Computed values

Cd4Zn4Se7Te in P3m1, Ga substituting for Cd (site 3 of 4), 1 in 12 by HSE (remark: doubtful: it includes the strain energy of another functional's geometry) => substitution energy 1.0 eV
Bi2Si3O9 in P63/m, Ag at the Bi position (AgBi), 1 of 4 replaced by MS0 (remark: doubtful: it includes the strain energy of another functional's geometry) => substitution energy 4.9 eV
LuAlB2O6 in R-3, Sn substituting for Al, 1 in 4 by vdW-DF2 (remark: doubtful: it includes the strain energy of another functional's geometry) => substitution energy 6.5 eV
Pt4SSe6Te in P1, Sb at the S position (SbS), 1 of 4 replaced by HSE (remark: doubtful: it includes the strain energy of another functional's geometry) => substitution energy 0.1 eV
Pd2Ge in P31m, Bi at the Ge position (BiGe) (site 1 of 2), 1 of 9 replaced by HSE (remark: doubtful: it includes the strain energy of another functional's geometry) => substitution energy 1.8 eV
ScAgZnAl in F-43m, Sn at the Al position (SnAl), 1 of 8 replaced by r²SCAN => substitution energy 0.6 eV
Nb3Ga2C in P4132, W substituting for Nb, 1 in 12 by rVV10 => substitution energy 1.1 eV
SnH2F2 in P21, Ga substituting for Sn, 1 in 6 by rVV10 => substitution energy 1.2 eV
2Ha-TaSe2, Te at the Ta position (TeTa), 1 of 8 replaced by PET-MAD-S 1.6 (machine-learned potential) (remark: doubtful: it includes the strain energy of another functional's geometry) => substitution energy 4.1 eV
Sc5ZrRu6 in C2/m, Ta substituting for Sc (site 3 of 3), 1 in 10 by HSE => substitution energy -0.9 eV
NbPd6Cu in P4/mmm, Co substituting for Cu, 1 in 4 by SevenNet-l3i5 (machine-learned potential) => substitution energy 0.9 eV
In5AlPSb5 in P1, Ga at the In position (GaIn) (site 2 of 5), 1 of 20 replaced by GGA-PBEsol => substitution energy 0.1 eV
Zr4Bi3 in I-43d, Cd at the Bi position (CdBi), 1 of 12 replaced by r²SCAN => substitution energy 0.9 eV
MgAu8Al2 in P-1, Hg at the Al position (HgAl), 1 of 6 replaced by r²SCAN => substitution energy 1.3 eV
CuAl2O4 in I41/amd, Si at the Al position (SiAl), 1 of 8 replaced by r²SCAN => substitution energy 0.4 eV
B1 InAs, Ag at the In position (AgIn), 1 of 16 replaced by r2SCAN+rVV10 (remark: doubtful) => substitution energy 0.9 eV
BaH2TeO2F4 in Pmn21, Sb at the Te position (SbTe), 1 of 4 replaced by HSE => substitution energy -0.1 eV
Ti6PdBi in Pm-3, Pb at the Bi position (PbBi), 1 of 4 replaced by LDA (remark: doubtful: it includes the strain energy of another functional's geometry) => substitution energy 0.3 eV
MnAlF5 in Cmcm, Si substituting for Al, 1 in 6 by HSE (remark: doubtful: it includes the strain energy of another functional's geometry) => substitution energy 5.7 eV
LaBS3 in C2/m, monoclinic, Zn dopant on a B site, 1 of 8 replaced by HSE => substitution energy 1.4 eV
CsSnSb in P63mc, Si at the Sb position (SiSb), 1 of 8 replaced by r²SCAN => substitution energy 1.5 eV
LiHg2AlSe4 in I-4, Ag at the Hg position (AgHg) (site 1 of 2), 1 of 10 replaced by AM05 (remark: doubtful: it includes the strain energy of another functional's geometry) => substitution energy 1.1 eV
Ga4AsSb3 in P-4m2, Pb at the Ga position (PbGa) (next to 2 As and 2 Sb), 1 of 16 replaced by HSE (remark: doubtful: it includes the strain energy of another functional's geometry) => substitution energy 1.5 eV
Hf5Fe2Au in I4/mcm, Zr substituting for Hf (14-fold site), 1 in 20 by HSE => substitution energy 0.1 eV